1. lithium niobate-type TiFeO₃: revTPSS computed VBM–CBM gap 0.00 eV
2. monoclinic Ga₃AlAs₄ (space group Pm), sheared by +1.5% between the [001] and [100] axes: SCAN electron effective mass m* 0.05 mₑ